First-principles data

According to r2SCAN+rVV10 with HSE06 band edges, a film of hexagonal Al$_5$C$_3$N(0001) on hexagonal MoSe$_2$(0001), fit 2 has a band offset VBM(Al$_5$C$_3$N) − VBM(MoSe$_2$) of 0.323 eV and a band offset CBM(Al$_5$C$_3$N) − CBM(MoSe$_2$) of 1.22 eV.
According to r2SCAN+rVV10 with HSE06 band edges, a film of rhombohedral B$_6$As(0001) on cuprite Cu$_2$O(111) has a band offset VBM(B$_6$As) − VBM(Cu$_2$O) of -0.221 eV and a band offset CBM(B$_6$As) − CBM(Cu$_2$O) of 1.22 eV.
At the r2SCAN+rVV10 with HSE06 band edges level, a film of cubic SrS(100) on tetragonal Rb$_2$HgO$_2$(001) shows a band offset VBM(SrS) − VBM(Rb$_2$HgO$_2$) of 1.64 eV and a band offset CBM(SrS) − CBM(Rb$_2$HgO$_2$) of 1.66 eV.
At the r2SCAN+rVV10 with HSE06 band edges level, a film of trigonal BaMg$_2$As$_2$(0001) on cubic SrTiO$_3$(110) shows a band offset VBM(BaMg$_2$As$_2$) − VBM(SrTiO$_3$) of 3.02 eV and a band offset CBM(BaMg$_2$As$_2$) − CBM(SrTiO$_3$) of 1.26 eV.
At the r2SCAN+rVV10 with HSE06 band edges level, a film of trigonal MgBr$_2$(0001) on cubic GaAs(111)B shows a band offset VBM(MgBr$_2$) − VBM(GaAs) of -3.94 eV and a band offset CBM(MgBr$_2$) − CBM(GaAs) of 0.217 eV.
At the r2SCAN+rVV10 with HSE06 band edges level, a film of orthorhombic MoO$_3$(100) on cubic BaF$_2$(111) shows a band offset VBM(MoO$_3$) − VBM(BaF$_2$) of -0.545 eV and a band offset CBM(MoO$_3$) − CBM(BaF$_2$) of -6.18 eV.
According to r2SCAN+rVV10 with HSE06 band edges, P21 HfZrO4(10-2) [ferroelectric hafnia (210)] on C2/c Nb2O5(100) has a band offset VBM(HfZrO$_4$) − VBM(Nb$_2$O$_5$) of 0.676 eV and a band offset CBM(HfZrO$_4$) − CBM(Nb$_2$O$_5$) of 2.29 eV.
At the r2SCAN+rVV10 with HSE06 band edges level, a film of PbFCl-type BaHBr(101) on orthorhombic RuSb$_2$(010) shows a band offset VBM(BaHBr) − VBM(RuSb$_2$) of -1.97 eV and a band offset CBM(BaHBr) − CBM(RuSb$_2$) of 1.58 eV.
According to r2SCAN+rVV10 with HSE06 band edges, a film of cubic PbTe(111) on orthorhombic Cs$_2$Se$_3$(110) has a band offset VBM(PbTe) − VBM(Cs$_2$Se$_3$) of 0.487 eV and a band offset CBM(PbTe) − CBM(Cs$_2$Se$_3$) of -0.766 eV.
According to r2SCAN+rVV10 with HSE06 band edges, a film of cubic RbCl(110) on monoclinic InTaO$_4$(110), fit 2 has a band offset VBM(RbCl) − VBM(InTaO$_4$) of 0.0427 eV and a band offset CBM(RbCl) − CBM(InTaO$_4$) of 0.976 eV.
At the r2SCAN+rVV10 with HSE06 band edges level, a film of zinc-blende AlSb(110) on trigonal MgCl$_2$(0001) shows a band offset VBM(AlSb) − VBM(MgCl$_2$) of 3.90 eV and a band offset CBM(AlSb) − CBM(MgCl$_2$) of -1.55 eV.
According to r2SCAN+rVV10 with HSE06 band edges, a film of orthorhombic GeS(100) on half-Heusler DyNiSb(110) (remark: 4f levels left out) has a band offset VBM(GeS) − VBM(DyNiSb) of -1.27 eV and a band offset CBM(GeS) − CBM(DyNiSb) of -0.0152 eV.
According to r2SCAN+rVV10 with HSE06 band edges, a film of cubic SrSe(100) on sodalite-type Ca$_4$Al$_6$O$_{13}$(100) has a band offset VBM(SrSe) − VBM(Ca$_4$Al$_6$O$_{13}$) of 2.28 eV and a band offset CBM(SrSe) − CBM(Ca$_4$Al$_6$O$_{13}$) of -0.377 eV.
At the r2SCAN+rVV10 with HSE06 band edges level, a film of cubic SrTiO$_3$(100) on A-type Nd$_2$O$_3$(0001) (remark: 4f levels left out) shows a band offset VBM(SrTiO$_3$) − VBM(Nd$_2$O$_3$) of -0.267 eV and a band offset CBM(SrTiO$_3$) − CBM(Nd$_2$O$_3$) of -2.20 eV.
At the r2SCAN+rVV10 with HSE06 band edges level, a film of trigonal SrMg$_2$Bi$_2$(10$\bar{1}$1) on hexagonal BeO(11$\bar{2}$0) shows a band offset VBM(SrMg$_2$Bi$_2$) − VBM(BeO) of 5.89 eV and a band offset CBM(SrMg$_2$Bi$_2$) − CBM(BeO) of -3.14 eV.
At the r2SCAN+rVV10 with HSE06 band edges level, Pnma Sr2Si(100) on Pmc21 AlInN2(010) [wurtzite (10-10)] shows a band offset VBM(Sr$_2$Si) − VBM(AlInN$_2$) of 1.31 eV and a band offset CBM(Sr$_2$Si) − CBM(AlInN$_2$) of -0.417 eV.
According to r2SCAN+rVV10 with HSE06 band edges, a film of rhombohedral RbLaSe$_2$(10$\bar{1}$4) on tetragonal LaOF(001) has a band offset VBM(RbLaSe$_2$) − VBM(LaOF) of 1.48 eV and a band offset CBM(RbLaSe$_2$) − CBM(LaOF) of -2.04 eV.
According to r2SCAN+rVV10 with HSE06 band edges, a film of tetragonal CuInSe$_2$(101) on tetragonal MgF$_2$(110) has a band offset VBM(CuInSe$_2$) − VBM(MgF$_2$) of 6.16 eV and a band offset CBM(CuInSe$_2$) − CBM(MgF$_2$) of -2.73 eV.
At the r2SCAN+rVV10 with HSE06 band edges level, a film of trigonal GeO$_2$(10$\bar{1}$0) on tetragonal La$_2$Pd$_2$O$_5$(110) shows a band offset VBM(GeO$_2$) − VBM(La$_2$Pd$_2$O$_5$) of -2.29 eV and a band offset CBM(GeO$_2$) − CBM(La$_2$Pd$_2$O$_5$) of 0.280 eV.
According to r2SCAN+rVV10 with HSE06 band edges, a film of monoclinic Ta$_2$O$_5$(100) on cubic LaAlO$_3$(110) has a band offset VBM(Ta$_2$O$_5$) − VBM(LaAlO$_3$) of -0.209 eV and a band offset CBM(Ta$_2$O$_5$) − CBM(LaAlO$_3$) of -0.391 eV.
According to r2SCAN+rVV10 with HSE06 band edges, a film of cubic CsBr(100) on monoclinic Ga$_2$O$_3$(100) has a band offset VBM(CsBr) − VBM(Ga$_2$O$_3$) of 3.44 eV and a band offset CBM(CsBr) − CBM(Ga$_2$O$_3$) of 4.84 eV.
At the r2SCAN+rVV10 with HSE06 band edges level, a film of hexagonal GaN(10$\bar{1}$0) on orthorhombic BeSiN$_2$(010) shows a band offset VBM(GaN) − VBM(BeSiN$_2$) of 0.711 eV and a band offset CBM(GaN) − CBM(BeSiN$_2$) of -2.59 eV.
At the r2SCAN+rVV10 with HSE06 band edges level, a film of hexagonal MgTe(10$\bar{1}$0) on rhombohedral Al$_2$O$_3$(01$\bar{1}$2) shows a band offset VBM(MgTe) − VBM(Al$_2$O$_3$) of 3.23 eV and a band offset CBM(MgTe) − CBM(Al$_2$O$_3$) of -1.85 eV.
At the r2SCAN+rVV10 with HSE06 band edges level, a film of rhombohedral SrNiF$_6$(11$\bar{2}$0) on cubic Na$_2$S(111) shows a band offset VBM(SrNiF$_6$) − VBM(Na$_2$S) of -2.87 eV and a band offset CBM(SrNiF$_6$) − CBM(Na$_2$S) of -2.62 eV.
According to r2SCAN+rVV10 with HSE06 band edges, a film of rock-salt MgO(100) on tetragonal NiF$_2$(100) has a band offset VBM(MgO) − VBM(NiF$_2$) of 2.05 eV and a band offset CBM(MgO) − CBM(NiF$_2$) of 2.75 eV.
At the r2SCAN+rVV10 with HSE06 band edges level, a film of SnSe(010) [Cmcm] on tetragonal Ca$_4$As$_2$O(001) shows a band offset VBM(SnSe) − VBM(Ca$_4$As$_2$O) of 0.412 eV and a band offset CBM(SnSe) − CBM(Ca$_4$As$_2$O) of -0.958 eV.
According to r2SCAN+rVV10 with HSE06 band edges, a film of mullite-type Bi$_2$Al$_4$O$_9$(100) on kesterite Cu$_2$ZnGeTe$_4$(001) has a band offset VBM(Bi$_2$Al$_4$O$_9$) − VBM(Cu$_2$ZnGeTe$_4$) of -2.47 eV and a band offset CBM(Bi$_2$Al$_4$O$_9$) − CBM(Cu$_2$ZnGeTe$_4$) of 0.996 eV.
At the r2SCAN+rVV10 with HSE06 band edges level, a film of cubic Cs$_2$TeBr$_6$(100) on tetragonal Ba$_2$OTe(001) shows a band offset VBM(Cs$_2$TeBr$_6$) − VBM(Ba$_2$OTe) of -1.50 eV and a band offset CBM(Cs$_2$TeBr$_6$) − CBM(Ba$_2$OTe) of -1.48 eV.
At the r2SCAN+rVV10 with HSE06 band edges level, P-4m2 InGaAs2(001) [zincblende (100)] on Pnma SrSnO3(010) shows a band offset VBM(InGaAs$_2$) − VBM(SrSnO$_3$) of 1.95 eV and a band offset CBM(InGaAs$_2$) − CBM(SrSnO$_3$) of -1.07 eV.
According to r2SCAN+rVV10 with HSE06 band edges, Fm-3m BaO(100) on Pm-3m KZnF3(100) has a band offset VBM(BaO) − VBM(KZnF$_3$) of 2.03 eV and a band offset CBM(BaO) − CBM(KZnF$_3$) of -1.12 eV.
At the r2SCAN+rVV10 with HSE06 band edges level, Cmc21 Ca3Ti2O7(100) on I4/mmm CaO2(001) shows a band offset VBM(Ca$_3$Ti$_2$O$_7$) − VBM(CaO$_2$) of 0.863 eV.
According to r2SCAN+rVV10 with HSE06 band edges, a film of monoclinic PbTi$_3$O$_7$(001) on trigonal TiS$_2$(0001) has a band offset VBM(PbTi$_3$O$_7$) − VBM(TiS$_2$) of -0.777 eV and a band offset CBM(PbTi$_3$O$_7$) − CBM(TiS$_2$) of 1.90 eV.